formula	space group	case	theory	remark	result
RuRh	R-3m	(11-20) surface, 6.7 Å film	GGA-PBE	-	N(E) within ~0.2 eV of EF 1.593 states/eV per atom
Mg2PtAg(110) slab	P4/mmm	8.8 Å film	GGA-PBE	doubtful	N(E) within ~0.2 eV of EF 0.307 states/eV per atom
AuBi2	Fm-3m	(111) surface, 4.1 Å film	PW91	-	N(E) within ~0.2 eV of EF 0.626 states/eV per atom
BaPtSi	-	(001) film, about 10 Å thick (on the ordered crystal's own axes)	GGA-PBE	-	N(E) within ~0.2 eV of EF 0.533 states/eV per atom
zincblende SnGe	-	-	GGA-PBEsol	doubtful	N(E) within ~0.2 eV of EF 0.045 states/eV per atom
MoSi2-type Hf2Cu(110) slab	I4/mmm	6.6 Å film	r2SCAN+rVV10	-	N(E) within ~0.2 eV of EF 1.166 states/eV per atom
Zr2NbC2N	P-3m1	-	GGA-PBEsol	-	N(E) within ~0.2 eV of EF 0.267 states/eV per atom; G_VRH 187.5 GPa; polycrystalline Young's modulus (Hill) 457.0 GPa; C11 507.7 GPa; C12 128.9 GPa; C13 170.4 GPa
NbMoSe4	Pmma	2D form, 1 layer	rSCAN	-	N(E) within ~0.2 eV of EF 0.612 states/eV per atom
NbWSi4	-	(100) film, about 8 Å thick ({001} on the underlying tetragonal axes), with As for the outermost Si	DFT-LDA	-	N(E) within ~0.2 eV of EF 0.516 states/eV per atom
tantalum monoboride(001) slab	Cmcm	4.7 Å film	GGA-PBEsol	-	N(E) within ~0.2 eV of EF 0.385 states/eV per atom
HfTi2(11-20) slab	P-6m2	11.6 Å film	PBE+rVV10L	-	N(E) within ~0.2 eV of EF 1.437 states/eV per atom
PdAu	-	(11-20)-oriented film, about 8 Å thick ({110} on the underlying cubic axes), with Ag for the outermost Pd	GGA-PBEsol	doubtful	N(E) within ~0.2 eV of EF 0.369 states/eV per atom
titanium trialuminide	-	(100)-oriented film, about 10 Å thick	RPBE	-	N(E) within ~0.2 eV of EF 0.721 states/eV per atom
TeS3(111) slab	Im-3m	6.4 Å film	GGA-PBEsol	-	N(E) within ~0.2 eV of EF 0.832 states/eV per atom
Pt2Se3Te	P3m1	sheet, 2 layers	GGA-PBE	-	N(E) within ~0.2 eV of EF 0.252 states/eV per atom
Hf2ZrCN2(010) slab	Imm2	9.2 Å film	WC	-	N(E) within ~0.2 eV of EF 0.227 states/eV per atom
B2 AlRu	-	-	GGA-PBEsol	-	N(E) within ~0.2 eV of EF 0.809 states/eV per atom; mean Fermi speed 5.491 10⁵ m/s
RuCo5	P2/m	-	r2SCAN meta-GGA	-	N(E) within ~0.2 eV of EF 0.729 states/eV per atom; degree of spin polarisation around EF -40.79 %; maximum spin magnetic moment on a single atom 1.968 μ_B
selenium monosulfide(001) slab	P4/mmm	11.0 Å film	vdW-DF2	-	N(E) within ~0.2 eV of EF 0.434 states/eV per atom
Fe2CoPd(110) slab	P4/mmm	5.8 Å film	GGA-PBE	-	N(E) within ~0.2 eV of EF 0.732 states/eV per atom; degree of spin polarisation around EF -56.46 %; maximum spin magnetic moment on a single atom 2.977 μ_B
ZrSnS2Se2	P2/m	2D form, 3 layers	r2SCAN+rVV10	doubtful	N(E) within ~0.2 eV of EF 0.080 states/eV per atom
NbSiAs	P4/nmm	-	PBE+SOC	-	N(E) within ~0.2 eV of EF 0.206 states/eV per atom
TiTaN2(10-10) slab	P-3m1	12.7 Å film	GGA-PBEsol	-	N(E) within ~0.2 eV of EF 0.595 states/eV per atom
BaSrMg2	-	(010) film, about 8 Å thick (on the ordered crystal's own axes), with Ca for the outermost Ba	GGA-PBE	-	N(E) within ~0.2 eV of EF 0.892 states/eV per atom